## tetragonal Ag₁₂SiGeS₂O₁₆ in I-4m2
DFT (PBEsol) results
energy of mixing ΔE_mix (reference states: Ag₆SiSO₈ and Ag₆GeSO₈, both in space group I41/amd): -0.018 meV per atom